Relaxed structures from a DFT study of an O vacancy near the interface of amorphous La2O3 on amorphous HfO2

They can include metastable forms and reference structures, such as a clean host or a free molecule. Learned potentials proposed many of the starting structures, and made any amorphous part.

A periodic cell (Hf80La72O267, charge +1, net moment 1 μB), relaxed in HSE06:
419
Lattice="11 11 0 -11 11 0 0 0 24.8596" pbc="T T T"
La 1.964 9.146 0.09
La -8.99 9.245 0.103
La 1.186 4.671 0.275
O 4.383 6.148 0.34
Hf -1.349 7.113 0.333
O 8.288 13.14 0.333
O 4.438 17.158 0.282
O -2.705 13.167 0.403
Hf -1.378 18.123 0.377
La 1.234 15.718 0.557
O 0.497 18.586 0.832
O 0.572 7.352 0.857
La 7.613 10.512 0.881
La -3.407 10.554 0.903
O 0.73 10.813 0.898
O -10.279 10.893 0.861
La -6.632 12.94 1.114
La 4.447 12.907 1.094
O -2.136 8.537 1.437
O 0.281 3.037 1.477
La -3.416 4.326 1.476
La -3.426 15.377 1.495
O -2.184 19.506 1.496
O -5.089 8.573 1.559
O 5.903 8.595 1.599
O 0.318 13.936 1.56
O -1.555 5.66 1.743
O -1.466 16.605 1.704
O 2.881 8.565 2.044
O -8.116 8.551 2.063
O -4.991 11.59 2.267
O 6.057 11.567 2.257
O 3.749 3.758 2.401
O 3.993 14.72 2.421
La 4.059 16.957 2.804
La 4.007 5.964 2.873
La 0.744 0.775 2.972
O -4.6 5.717 3.045
La 0.815 11.761 3.005
O 1.504 16.649 2.96
O -4.643 16.722 3.076
La -6.431 9.762 3.204
La 4.569 9.753 3.225
O -7.752 11.795 3.155
O 3.29 11.809 3.202
La 0.785 18.888 3.226
La 0.774 7.956 3.29
La -3.268 7.688 3.391
O 9.494 11.159 3.437
O -2.863 3.463 3.542
O -1.466 11.22 3.488
La -3.307 18.69 3.468
O -2.864 14.481 3.572
La -0.387 4.27 3.671
La -0.432 15.169 3.659
O 1.567 5.883 3.753
La -3.45 12.237 4.024
La 7.566 12.229 4.025
O -9.92 9.946 4.426
O 0.967 2.573 4.523
O -1.256 7.852 4.477
O -4.368 9.399 4.483
O 6.597 9.379 4.529
O 1.113 9.964 4.482
La -7.548 13.735 4.543
O -1.216 18.772 4.46
O 1.035 13.563 4.554
La 3.498 13.772 4.553
O 3.898 8.151 4.971
O -7.088 8.26 5.029
O 4.199 16.015 5.033
O 4.24 4.905 5.051
La -4.433 4.545 5.232
O -5.236 13.265 5.286
O 5.795 13.297 5.295
La -4.454 15.531 5.296
La 9.888 10.037 5.641
La -1.132 10.078 5.661
O -0.955 4.38 5.843
O -3.684 6.665 5.788
O -3.671 17.658 5.836
O -0.854 15.373 5.866
La -8.343 10.455 6.172
La 2.677 10.533 6.205
O -2.617 11.84 6.193
O 8.455 11.841 6.188
La 2.575 6.421 6.307
La 5.659 8.248 6.535
La -5.226 8.345 6.491
La 2.747 17.496 6.545
O 0.632 7.585 6.62
La -1.373 17.519 6.649
O 0.716 18.527 6.592
La -1.427 6.545 6.657
O -8.2 12.939 6.753
O 2.864 12.951 6.783
La 0.469 2.653 6.896
La 0.548 13.675 6.932
O -5.917 10.508 7.122
O 5.112 10.495 7.127
O -10.413 10.838 7.119
O 0.577 10.917 7.131
La -4.455 12.279 7.436
La 6.595 12.252 7.433
O 1.675 4.542 7.622
O -1.905 8.809 7.643
O 1.746 15.561 7.715
O -1.793 19.784 7.658
O 4.297 5.907 7.842
O -7.954 8.761 7.799
O 3.029 8.837 7.779
O -4.559 14.615 7.892
O 6.442 14.549 7.964
O 4.393 16.826 8.019
La -7.101 14.549 8.196
La 3.941 14.496 8.323
La 0.647 8.95 8.494
La 0.636 19.907 8.52
O -1.469 5.82 8.95
O -1.409 16.819 8.953
O 5.889 8.145 9.087
O -5.103 8.185 9.118
O 0.302 2.453 9.326
La -6.66 10.039 9.364
La 4.35 10.061 9.366
O 0.339 13.463 9.361
O -6.519 12.435 9.522
La -3.415 4.774 9.603
La 8.032 8.972 9.642
O 7.395 11.212 9.57
O -3.628 11.263 9.58
O 4.524 12.421 9.577
La -3.357 15.775 9.576
La -2.979 9.004 9.669
La 0.627 5.036 9.85
La 4.032 6.696 9.931
O 1.738 7.13 9.924
La 0.671 16.002 9.896
O -8.922 10.38 10
O 2.087 10.406 9.99
O 1.782 18.101 9.975
La 4.082 17.69 10.074
O 2.855 4.071 10.274
La -1.359 11.993 10.257
La 9.634 11.968 10.28
O -0.771 9.635 10.377
O 2.845 15.003 10.406
O -0.765 20.587 10.399
O -2.51 3.012 10.613
La -8.921 12.532 10.574
O -2.421 14.06 10.632
La 2.059 12.514 10.698
O -5.189 15.157 11.158
O 5.771 15.16 11.23
La -4.828 12.854 11.309
La 6.185 12.858 11.339
O 3.912 8.621 11.502
O -7.087 8.634 11.576
La 1.355 8.805 11.679
La 1.376 19.797 11.736
O -2.981 16.688 11.899
O -2.981 5.627 11.965
O 0.028 1.49 12.148
O -3.512 9.335 12.205
O 7.572 9.322 12.161
O -0.002 12.477 12.173
O 4.441 5.98 12.294
O -0.192 7.106 12.292
O -7.267 12.736 12.288
O 3.775 12.703 12.33
O 0.91 4.669 12.36
O -2.632 12.063 12.405
O 8.416 12.065 12.433
O 4.441 16.997 12.385
O -0.155 18.06 12.361
O 0.883 15.575 12.487
La 3.156 4.017 12.637
La 3.214 14.965 12.764
La -1.618 3.323 12.874
La -1.549 14.321 12.884
Hf -4.665 16.158 12.88
Hf -4.676 5.161 12.971
La -2.263 18.553 13.049
La -2.299 7.559 13.075
O 1.909 10.645 13.146
O -9.133 10.612 13.218
Hf 4.258 7.777 13.287
Hf -6.722 7.811 13.391
O 7.044 14.234 13.438
O -3.873 14.281 13.373
O 2.268 7.441 13.499
O 6.256 7.2 13.634
Hf -3.308 10.708 13.589
Hf 7.715 10.668 13.593
O 5.905 11.707 13.613
O -5.115 11.8 13.562
O 2.293 18.396 13.567
O -4.738 7.22 13.703
Hf 0.738 6.183 13.782
Hf 0.789 17.12 13.837
Hf 0.245 0.577 13.938
O -1.311 10.062 14.025
Hf 0.268 11.507 13.958
Hf 3.635 11.51 13.992
Hf -7.414 11.569 13.962
O 9.783 9.987 14.058
O 4.335 9.557 14.345
O 1.768 1.983 14.36
O -6.68 9.657 14.353
O 1.739 12.932 14.443
O -5.83 15.412 14.476
O 5.134 15.529 14.569
O -0.432 4.653 14.685
O -0.785 2.102 14.841
O 2.282 4.906 14.815
O -3.12 5.817 14.833
O -3.106 16.797 14.832
O -0.648 7.402 14.921
O -0.803 13.038 14.867
O -0.38 15.675 14.931
O 2.276 15.857 14.938
O 4.203 13.12 15.046
Hf -4.754 13.416 14.984
O -0.56 18.307 15.045
O -6.751 13.042 15.13
Hf 6.265 13.29 15.064
O 7.537 9.174 15.213
O 4.428 7.155 15.427
O -3.316 9.039 15.424
O -6.501 7.351 15.513
O -3.379 11.811 15.525
O 7.788 11.827 15.507
Hf 1.01 3.362 15.567
Hf 6.576 7.16 15.709
Hf 1.004 14.285 15.672
Hf -4.42 7.133 15.813
O 0.235 10.612 15.933
Hf -1.194 9.025 15.975
O 2.886 10.896 15.973
O -8.199 11.006 15.986
Hf -1.272 20.037 15.991
O -2.953 3.366 16.128
Hf 3.992 4.779 16.097
O -10.989 10.994 16.119
O -3.049 14.3 16.135
Hf -1.675 5.338 16.206
Hf 3.986 15.727 16.202
Hf -1.595 16.754 16.243
Hf 3.966 9.063 16.316
Hf -6.912 9.286 16.371
O 5.407 11.434 16.446
O -5.704 11.136 16.557
Hf -1.836 12.677 16.67
O -2.525 18.479 16.687
O 2.716 3.326 16.759
Hf 9.399 12.495 16.768
O -5.626 14.123 16.944
O 5.342 14.101 16.935
O 2.698 14.278 16.883
O 0.151 5.855 16.978
O -2.443 7.11 17.013
Hf 6.899 10.343 16.989
O 2.272 8.334 17.131
O 5.785 8.582 17.097
Hf -4.045 10.306 17.125
O 2.356 19.551 17.139
O -0.224 3.018 17.184
O -5.162 5.603 17.222
Hf 3.789 12.502 17.192
Hf -7.202 12.568 17.216
O -5.129 16.639 17.202
O -5.133 8.553 17.258
O -0.216 13.817 17.294
O 8.879 10.402 17.397
O -2.026 10.642 17.402
O 3.218 5.978 17.543
Hf 1.501 10.211 17.521
Hf -9.541 10.448 17.538
O 0.062 17.009 17.496
O 3.229 17.058 17.593
O -0.045 19.871 17.645
O -0.18 8.897 17.749
Hf 7.053 14.673 17.9
Hf -3.944 14.83 17.927
O -2.296 4.851 18.131
O 1.881 12.199 18.099
O -9.121 12.373 18.148
O -2.272 16.031 18.088
O 3.64 10.241 18.207
O 7.855 12.791 18.174
Hf 1.323 6.589 18.294
O -7.455 10.416 18.274
O -3.059 12.94 18.288
Hf 1.511 18.094 18.288
O -0.834 1.028 18.906
Hf 4.65 6.275 18.895
O 6.322 10.289 18.942
O 1.41 4.588 19.035
Hf -6.226 6.263 18.951
O -4.717 10.394 19.036
Hf 0.61 2.692 19.119
Hf -2.153 6.565 19.141
O -2.573 8.574 19.117
O 1.151 15.431 19.14
O -6.352 12.743 19.196
O 4.627 12.662 19.157
Hf 0.685 13.402 19.196
O -2.434 19.38 19.17
Hf 9.836 9.845 19.299
Hf -1.119 9.99 19.356
O -0.83 12.035 19.447
O 0.975 10.199 19.536
Hf -0.738 16.32 19.454
O -4.18 6.538 19.626
O -10.072 10.157 19.551
O -0.203 7 19.707
O 4.486 4.59 19.817
O 4.398 15.529 19.791
Hf 4.569 10.755 19.926
O 7.026 14.397 19.876
O -3.956 14.498 19.911
O 0.142 18.119 19.889
Hf 6.803 8.529 19.96
Hf -6.516 10.838 19.971
O 2.763 17.643 20.02
O 2.743 6.672 20.051
O -6.223 7.966 20.065
Hf -4.322 8.655 20.147
O 4.91 7.788 20.186
O -1.025 3.225 20.301
Hf 8.459 12.816 20.312
O -1.047 14.419 20.279
Hf -2.572 12.866 20.418
O 8.559 10.766 20.723
O 1.768 2.677 20.834
Hf 2.439 4.712 20.84
O -2.573 10.723 20.797
Hf 5.259 13.824 20.805
Hf -5.709 13.886 20.815
Hf 2.441 15.681 20.822
O 1.784 13.578 20.873
O 3.239 9.625 21.136
O -7.857 9.661 21.154
O -1.944 5.83 21.27
O -0.643 9.162 21.266
O -5.288 9.94 21.428
O 5.867 9.936 21.371
O 0.577 16.203 21.441
O -1.827 16.746 21.366
O -0.684 20.127 21.374
O 0.653 5.23 21.528
Hf -9.794 9.946 21.485
Hf 1.291 9.918 21.461
O 6.736 12.666 21.613
O 7.511 7.81 21.658
O 4.173 12.039 21.652
O -6.861 12.079 21.689
O -4.278 12.698 21.666
Hf -7.363 7.684 21.849
O -3.389 7.946 21.761
Hf -0.202 7.032 21.93
Hf 3.68 7.631 21.861
O -7.222 14.542 22.037
O 3.725 14.5 22.039
Hf -0.185 18.082 22.05
Hf -0.901 4.036 22.246
O 6.095 15.243 22.28
O -1.902 2.181 22.395
O 1.556 8.109 22.399
O -1.897 13.258 22.401
Hf -0.844 15.059 22.445
O -4.792 15.253 22.371
Hf -3.649 5.931 22.465
Hf 8.431 9.529 22.471
Hf -2.423 9.577 22.545
O 2.996 16.846 22.504
O 1.55 19.162 22.507
O 3.023 5.85 22.583
Hf -3.565 16.962 22.609
O -5.616 6.709 22.672
O 1.142 11.405 22.686
O -9.885 11.479 22.656
O 5.42 6.644 22.784
Hf -8.501 13.039 22.801
Hf 2.505 13.005 22.857
Hf -5.994 10.727 23.141
Hf 5.024 10.675 23.079
O -1.567 18.908 23.336
O 0.637 3.129 23.351
O -2.622 4.375 23.384
O -1.267 8.112 23.384
O 0.689 14.091 23.418
Hf 7.274 13.547 23.468
Hf -3.724 13.576 23.549
Hf 4.54 4.779 23.64
O 4.112 8.806 23.647
O -2.536 15.407 23.593
Hf 4.501 15.753 23.623
O -0.429 5.739 23.66
O -6.871 8.828 23.651
O -0.251 16.75 23.745
O -4.286 9.439 23.832
O 6.694 9.363 23.824
O 9.084 10.646 23.892
O -1.948 10.792 23.956
O -7.624 11.577 24.141
O 3.41 11.579 24.123
O 6.095 11.93 24.168
O -4.927 11.992 24.22
O 3.076 3.389 24.37
O -3.564 6.625 24.413
O 3.096 14.414 24.422
La -0.536 1.409 24.513
Hf -5.291 7.743 24.632
La -0.488 12.408 24.619
O -3.628 17.581 24.577
Hf 5.652 7.719 24.706
O 5.873 14.605 24.737
O -5.14 14.617 24.809

A periodic cell (Hf80La72O267), relaxed in HSE06:
419
Lattice="11 11 0 -11 11 0 0 0 24.8596" pbc="T T T"
La -9.042 9.184 0.086
La 1.998 9.168 0.142
La 1.205 4.679 0.301
O -2.715 13.211 0.293
La 1.197 15.695 0.287
O 4.409 17.143 0.327
Hf -1.353 18.116 0.324
O 4.465 6.136 0.36
Hf -1.324 7.11 0.377
O 8.27 13.144 0.375
O 0.571 18.39 0.831
O 0.567 7.412 0.91
La -3.392 10.523 0.882
La 7.584 10.524 0.876
O -10.287 10.843 0.885
O 0.748 10.866 0.881
La -6.585 12.95 1.103
La 4.389 12.915 1.103
O -2.17 8.521 1.447
O 0.312 3.01 1.506
La -3.4 4.343 1.469
O 0.314 14.032 1.491
La -3.412 15.342 1.474
O -2.129 19.517 1.454
O -5.101 8.574 1.594
O 5.932 8.588 1.577
O -1.501 5.63 1.744
O -1.502 16.627 1.699
O -8.123 8.584 2.04
O 2.919 8.517 2.095
O -4.958 11.593 2.211
O 6.035 11.58 2.266
O 3.791 14.744 2.401
O -7.121 14.752 2.413
La 4.031 16.944 2.843
La 4.056 5.979 2.869
La -10.198 11.777 2.984
La 0.778 11.789 2.975
O -4.619 5.702 3.052
O -7.709 11.825 3.144
O -4.593 16.72 3.072
La -6.438 9.768 3.205
La 4.589 9.755 3.23
O 3.274 11.8 3.166
La 0.782 18.959 3.272
La -3.299 7.697 3.415
La 0.829 7.93 3.36
O -1.481 11.196 3.436
La -3.272 18.692 3.423
O -2.841 3.47 3.545
O 9.549 11.183 3.48
O -2.842 14.459 3.531
La -0.363 4.246 3.677
O 1.603 5.822 3.702
La -0.368 15.265 3.665
O 1.584 16.878 3.688
La -3.431 12.23 4.005
La 7.595 12.238 4
O 1.026 2.573 4.529
O -1.26 7.855 4.459
O -4.398 9.4 4.489
O 6.607 9.356 4.512
O -9.872 9.977 4.463
O 1.104 10.002 4.465
O 1.005 13.588 4.533
La 3.488 13.74 4.546
La -7.495 13.759 4.546
O -1.237 18.838 4.487
O -7.107 8.228 5.008
O 3.892 8.181 5.001
O 4.272 15.931 5.032
O 4.294 4.941 5.063
La -4.405 4.527 5.241
O -5.193 13.261 5.276
O 5.798 13.273 5.267
La -4.393 15.52 5.266
La -1.116 10.075 5.656
La 9.898 10.06 5.672
O -3.679 6.665 5.795
O -0.924 15.38 5.842
O -3.659 17.649 5.834
O -0.93 4.364 5.858
La -8.31 10.47 6.21
La 2.659 10.476 6.202
O 8.425 11.831 6.175
O -2.555 11.873 6.179
La 2.625 17.416 6.325
La 2.633 6.4 6.367
O 0.68 7.599 6.513
La 5.701 8.24 6.529
La -5.297 8.279 6.516
La -1.397 6.548 6.609
O 0.686 18.586 6.614
O -8.133 12.93 6.746
La -1.386 17.544 6.66
O 2.839 12.943 6.763
La 0.546 2.629 6.896
La 0.504 13.665 6.903
O -5.884 10.5 7.13
O 5.083 10.459 7.108
O -10.397 10.877 7.135
O 0.587 10.86 7.147
La 6.558 12.236 7.396
La -4.407 12.262 7.426
O 1.698 4.532 7.648
O -1.856 8.816 7.628
O 1.708 15.545 7.642
O -1.833 19.799 7.69
O -7.922 8.785 7.827
O 3.017 8.752 7.792
O 4.312 5.858 7.934
O -4.566 14.57 7.928
O 4.314 16.868 7.88
O 6.474 14.54 7.964
La 3.947 14.526 8.244
La -7.094 14.511 8.275
La 0.633 8.861 8.492
La 0.673 19.922 8.534
O -1.43 5.983 8.919
O -1.407 16.771 8.931
O -5.101 8.159 9.078
O 5.929 8.166 9.107
O 0.503 2.384 9.301
La 4.315 9.969 9.341
O 0.311 13.44 9.336
La -6.604 10.053 9.374
O 7.434 11.32 9.518
O 4.437 12.357 9.541
La -3.271 4.765 9.584
La -2.943 8.919 9.649
O -3.609 11.201 9.581
O -6.482 12.434 9.572
La -3.389 15.801 9.576
La 8.041 9.07 9.67
La 0.569 4.92 9.9
La 0.66 16.014 9.854
La 4.024 17.732 9.932
La 3.973 6.609 10.02
O 1.705 7.08 9.97
O -8.867 10.37 10.024
O 2.057 10.35 9.981
O 1.739 18.138 9.978
La 9.725 12.056 10.233
La -1.364 11.965 10.26
O 2.859 14.972 10.307
O 2.863 4.071 10.371
O -0.783 9.614 10.375
O -0.732 20.674 10.382
O -1.82 3.396 10.567
La 2.085 12.489 10.584
O -2.511 14.018 10.616
La -8.86 12.483 10.705
O 5.849 15.046 11.127
O -5.223 15.2 11.154
La 6.079 12.737 11.316
La -4.786 12.877 11.296
O 3.918 8.607 11.517
O -7.066 8.619 11.562
La 1.308 8.81 11.694
O -3.118 5.807 11.809
La 1.351 19.875 11.757
O -3.05 16.768 11.87
O 8.345 12.2 12.145
O 0.087 1.456 12.213
O -3.478 9.327 12.226
O 0.023 12.443 12.179
O 7.649 9.528 12.286
O 3.757 12.635 12.324
O 4.413 16.919 12.266
O -0.179 18.135 12.32
O 0.944 4.693 12.414
O 4.391 5.962 12.403
O -0.225 7.116 12.355
O -2.592 12.048 12.439
O -7.177 12.704 12.366
O 0.924 15.66 12.351
La 3.148 14.935 12.676
La 3.153 3.958 12.768
Hf -4.689 5.101 12.821
La -1.441 3.3 12.912
La -1.575 14.288 12.895
Hf -4.681 16.181 12.879
La -2.333 7.54 13.105
La -2.295 18.664 13.062
O 1.891 10.589 13.219
O -9.017 10.746 13.201
Hf -6.745 7.704 13.316
Hf 4.237 7.816 13.315
O -3.91 14.279 13.319
O 7.159 14.302 13.366
O 2.243 7.508 13.52
O 2.261 18.458 13.547
Hf -3.242 10.675 13.613
Hf 7.997 10.961 13.611
O -5.064 11.707 13.588
O 6.012 11.792 13.572
O -4.774 7.117 13.684
O 6.238 7.239 13.663
Hf 0.763 6.191 13.804
Hf 0.757 17.166 13.763
Hf -7.198 11.392 13.969
Hf 0.279 11.539 13.981
Hf 3.619 11.468 14.01
Hf 0.365 0.638 14.109
O 9.879 9.941 14.072
O -1.252 10 14.091
O -6.606 9.464 14.38
O 4.318 9.553 14.416
O 1.76 12.972 14.4
O 5.163 15.39 14.477
O -1.425 1.58 14.565
O -5.792 15.401 14.551
O 1.355 2.301 14.653
O -0.387 4.623 14.747
O -0.399 15.618 14.663
O -0.81 13.037 14.844
O 2.31 15.887 14.807
O -3.052 16.883 14.81
O 2.363 5.107 14.869
O -3.05 5.855 14.897
O -0.652 7.328 15.027
Hf -4.736 13.382 14.962
Hf 6.272 13.418 14.963
O -0.657 18.307 14.979
O -6.816 12.993 15.055
O 4.253 12.978 15.119
O -3.378 8.99 15.369
O 7.7 9.02 15.371
O -6.571 7.108 15.468
O 4.448 7.15 15.468
O 7.489 11.745 15.647
O -3.348 11.767 15.59
Hf 1.02 14.365 15.607
Hf 6.635 7.178 15.721
Hf -4.482 7.068 15.765
O -8.255 10.877 15.896
Hf 1.148 3.725 16
O 2.733 10.89 15.989
O -2.877 14.264 15.97
Hf -1.242 20.018 16.025
O -3.025 3.236 16.085
Hf 4.052 5.132 16.077
Hf -1.278 9.016 16.05
O -0.028 10.938 16.141
Hf 4.004 15.782 16.118
Hf -1.505 16.574 16.134
O -0.002 0.012 16.157
Hf -1.502 5.603 16.195
Hf -7.036 9.124 16.383
Hf 3.972 9.137 16.439
O -5.82 11.045 16.444
O 5.137 11.045 16.582
Hf -1.631 12.484 16.731
Hf 9.252 12.491 16.687
O 2.996 3.532 16.828
O 2.72 14.325 16.774
O 0.48 5.707 16.924
O -5.409 13.816 16.88
O 5.347 14.093 16.919
O 0.374 16.807 16.908
Hf -4.153 10.242 17.018
O -2.307 18.286 17.014
O -2.294 7.295 17.061
Hf 6.85 10.277 17.055
Hf -7.198 12.574 17.136
O -4.977 16.564 17.055
O -0.328 2.95 17.162
O -5.102 5.579 17.181
O 2.245 8.371 17.19
O -5.227 8.461 17.202
O 5.821 8.488 17.166
Hf 3.768 12.526 17.196
O -0.199 13.918 17.203
O 2.28 19.417 17.228
O 8.846 10.458 17.423
Hf -9.528 10.394 17.547
O -2.186 10.472 17.469
Hf 1.459 10.318 17.577
O 3.332 16.997 17.608
O -0.159 8.949 17.723
Hf -3.809 14.693 17.723
O -0.126 19.991 17.73
O 3.52 6.102 17.826
Hf 7.07 14.7 17.842
O -2.27 4.932 18
O -9.151 12.456 17.977
O -2.193 15.955 17.987
O 1.894 12.306 18.14
O 7.844 12.818 18.212
O 3.502 10.251 18.314
O -7.481 10.408 18.257
Hf 1.448 17.611 18.296
Hf 1.519 6.609 18.41
O -2.973 13.021 18.402
O -0.895 1.076 19.049
O 1.413 4.529 19.046
Hf 5.24 5.95 18.986
Hf -6.193 6.274 18.962
O -4.731 10.343 18.961
O 6.236 10.293 19.007
O 1.467 15.561 19.035
O -0.765 11.966 19.055
O -6.416 12.764 19.141
Hf 0.683 13.679 19.117
Hf 0.572 2.649 19.176
Hf -2.143 6.504 19.236
O 4.621 12.699 19.162
Hf -2.064 17.569 19.157
O -2.525 8.495 19.273
O 8.481 8.527 19.253
Hf -1.08 9.91 19.335
Hf 9.868 10.035 19.316
O -4.586 15.236 19.487
O -4.197 6.543 19.587
O -0.211 6.969 19.635
O 0.974 10.165 19.598
O -10.05 10.372 19.571
O -0.116 18.019 19.675
O 4.463 15.577 19.846
Hf -6.49 10.875 19.941
O 7.028 14.454 19.853
O 4.128 4.682 20.005
Hf 4.47 10.804 19.958
O -6.221 7.971 20.106
Hf -4.331 8.641 20.142
Hf 6.647 8.563 20.094
O 2.769 17.651 20.096
O 4.859 7.569 20.151
O -1.072 3.278 20.332
O 2.358 6.77 20.339
Hf 8.425 12.867 20.327
O -0.966 14.258 20.311
Hf -2.316 12.712 20.403
Hf -5.82 14.025 20.7
O -2.42 10.725 20.831
O 8.521 10.797 20.784
O 1.78 13.649 20.844
Hf 5.275 13.859 20.786
O 1.705 2.601 20.864
Hf 2.33 4.682 20.939
Hf 2.462 15.693 20.852
O 3.183 9.573 21.159
O -7.783 9.71 21.21
O -1.93 16.865 21.235
O -1.982 5.849 21.317
O -0.63 9.081 21.296
O -4.128 13.043 21.265
O -0.639 20.148 21.251
O 5.679 9.88 21.39
O -5.177 10.05 21.386
O 0.509 5.18 21.509
Hf 1.264 9.909 21.524
Hf -9.742 9.961 21.467
O 0.659 16.234 21.5
O 6.703 12.681 21.619
O 4.113 12.039 21.67
O -6.803 12.105 21.668
Hf 3.585 7.578 21.843
O -3.492 7.94 21.803
O 7.531 7.941 21.757
Hf -7.387 7.638 21.859
Hf -0.186 18.04 21.909
Hf -0.142 7.018 21.952
O 3.767 14.506 22.049
O -7.288 14.498 22.09
Hf -0.942 4.027 22.318
Hf -0.843 15.046 22.258
O 6.142 15.233 22.335
O -4.897 15.272 22.298
O -1.94 2.192 22.432
O -1.836 13.147 22.436
O 1.551 19.128 22.401
Hf 8.561 9.567 22.5
Hf -3.636 16.968 22.484
Hf -3.649 5.948 22.558
O 1.51 8.166 22.594
Hf -2.423 9.507 22.564
O 2.992 16.839 22.613
O 2.927 5.819 22.711
O -5.628 6.666 22.722
O -9.883 11.42 22.716
O 1.104 11.466 22.656
O 5.36 6.65 22.757
Hf 2.507 13.008 22.815
Hf -8.495 13.001 22.851
Hf -6.023 10.677 23.098
Hf 4.986 10.665 23.121
O -2.585 15.397 23.335
O -1.335 19.053 23.333
O 0.642 3.115 23.376
O -1.363 7.984 23.362
Hf -3.717 13.609 23.407
O 0.66 14.135 23.366
O -2.618 4.39 23.497
Hf 7.248 13.546 23.501
Hf 4.518 4.769 23.649
Hf 4.517 15.753 23.642
O -0.37 5.726 23.711
O -6.9 8.792 23.659
O 4.114 8.805 23.697
O -0.386 16.738 23.65
O 6.701 9.416 23.816
O -4.322 9.415 23.856
O 9.082 10.711 23.948
O -1.877 10.673 23.987
O -4.868 11.999 23.985
O -7.602 11.572 24.144
O 3.374 11.563 24.134
O 6.058 11.956 24.185
O 3.073 3.366 24.427
O 3.078 14.38 24.389
O -3.561 17.614 24.447
O -3.612 6.609 24.504
La -0.53 1.421 24.579
La -0.515 12.432 24.565
Hf -5.337 7.728 24.683
Hf 5.684 7.727 24.663
O -5.114 14.61 24.749
O 5.851 14.604 24.796
